Simulation summary

With RPBE, we obtain for Ru2/Pt(111) (lowest total energy among the structures sampled, no cluster-surface reaction) (remark: the same calculation in r2SCAN+rVV10 missed its lab check; its magnetic state differs between methods) an Eb = [n E_adatom/slab − E_cluster/slab − (n − 1) E_slab]/n of 0.25 eV, an adatom detachment energy (one atom, final state an isolated adatom) of 0.50 eV, a formation energy per atom with respect to bulk metal of 1.66 eV and an energy released per atom on forming the adsorbed cluster from free gas-phase atoms (positive if exothermic) of 4.32 eV.

Calculations on an ordered monolayer of the phosphonic acid C12H24F3O3P (R-PO(OH)2 → RPO3H* + ½ H2, R = 12,12,12-trifluorododecyl) on clean Mo(110) (packing density 3.58 molecules/nm², 1 per supercell) with BEEF-vdW on rev-vdW-DF2 geometries (remark: this kind of calculation missed its lab check; such changes were mostly too negative) yield a WF shift vs. uncoated substrate of -0.75 eV.

With r2SCAN on HSE06 geometries, we obtain for a substitutional Mg impurity at the Si site (Mg_Si) in 4H-SiC (4H polytype, charge -1, spin 1/2, on the quasi-cubic site of Si, about Cs symmetry, nucleus: C with 4 Si at 1.87 to 1.90 Å, 5.92 Å from the atom with the most spin, mean of 2 alike) (remark: in a test radical the isotropic part was over 25% off the all-electron value) an isotropic ¹³C hyperfine coupling constant of 4.47 MHz and a dipolar ¹³C hyperfine coupling constant T (A∥ = a_iso + 2T) of 3.03 MHz.

Calculations on a solute Cu atom at the coincidence boundary between the (0001) faces of Ru and Ti (1 solute per 1.01 nm², 16:13 surface unit cell match, twist angle 13.9°, Ti strain 2.2% and 2.2%) with r²SCAN (remark: not checked against measurements; an idealized interface, with no sites tried inside the Ti) yield an E_seg,min (from a bulk Ru substitutional site, negative if bound) of -0.61 eV.

Calculations on NHNH_ad → 2 NH_ad on W(110) with harmonic transition-state theory on rev-vdW-DF2 (remark: this method missed its lab check on barriers) yield a log10 kf(200 °C) in s⁻¹ of 12.1, a log10 kf(300 °C) in s⁻¹ of 12.4, a log10 kf(400 °C) in s⁻¹ of 12.5, a lg(k_rev/s⁻¹) at 300 °C, site-normalised, unit coverages of -10.9 and a log10 of the probability of reaction per surface impingement from the gas at 300 °C of 0.0.

With ωB97X-D3(BJ), we obtain for gaseous NbO2F⁻ (doublet, anion of: fluorodioxoniobium) a ZPE of 0.192 eV.

With r2SCAN+rVV10, we obtain for a vacuum-separated HfO₂ (111) slab containing 5 cation layers and constructed from the monoclinic structure (space group P21/c) (4 O replaced by 2 F apiece on each surface per 49 Å² cell) (remark: not checked against measurements) a surface stress component parallel to the 7.26 Å lattice vector (positive = tensile) of -0.19 N/m, a surface stress perpendicular to the 7.26 Å cell edge (tensile positive) of 1.69 N/m and an absolute shear surface stress along the 7.26 Å lattice vector of 0.93 N/m.

With rev-vdW-DF2, we obtain for CH3I adsorbed on Si-terminated tetragonal WSi2(112) a ΔE_ZPE upon adsorption of 0.02 eV, a q_ads (Bader) of 0.11 e, a ΔΦ upon adsorption (1 adsorbate per 1.24 nm²) of -0.60 eV and a harmonic ν_max of the adsorbate of 3102 cm^-1.

With HSE06, we obtain for a regular Si-O bond near the interface of amorphous SiO2 on amorphous InGaZnO4 (model 2) (2.1 Å into the amorphous SiO2 from interface 1, total charge 0, reaction: Si-O + H2O → Si-OH + H-O) (remark: one path at one site in one model; may include a change elsewhere in the stack; not checked against measurements) a ΔE‡ (forward) of 1.61 eV, a backward barrier of 1.05 eV and a reaction energy of 0.56 eV.

Calculations on a C atom (in C10H8Ru; bonded to H, 2 C and Ru; C-C 1.42 to 1.43 Å, C-Ru 2.18 Å; one of 4 alike) of reacted RuCp2 (split into C10H8Ru (on Ir) and 2 × H (on Ir)) on clean Ir(111) (adsorbed at a surface density of 0.98 × 10¹⁴ per cm²) with r2SCAN ΔSCF on r2SCAN+rVV10 geometries (remark: not checked against measurements; other products may be lower) yield an initial-state part of the C 1s shift (relative to C bonded to H, 2 C and Ru in gaseous RuCp2, after adding the adsorbate-free surface's work function) of 2.58 eV.

Calculations on the reaction Ru(tmm)(CO)3 → Ru(tmm)(CO)2* + CO* (Ru(tmm)(CO)3 = tricarbonyl(trimethylenemethane)ruthenium) at a full inhibitor layer of methanesulfonic acid (bound by MeSO3H → CH3SO3* + ½ H2; 5.4 per nm²) on bare Cu(111) (1.48 nm² cell) with rev-vdW-DF2//r2SCAN+rVV10 (remark: not checked against measurements; a surface atom is drawn up, over an unknown barrier; the inhibitors move aside, over an unknown barrier; the reference layer relaxed to a lower form) yield a final-state energy with products adsorbed, relative to reactants at infinite separation of 1.26 eV.

Calculations on a vacancy of Li at the 180° domain wall on (11-20) in R3c LiNbO3 (the Y wall, charge -1, defect at (0.25, 0.25, 0.25) of the non-polar parent's rhombohedral cell, one defect per 82 Å² of wall) with r2SCAN on r2SCAN+rVV10 geometries (remark: not checked against measurements; uncorrected for its images' field, which can attract the wall) yield a defect–wall interaction energy, with attraction counted as positive of 0.103 eV and a defect energy offset between the two domains, magnitude of 0.002 eV.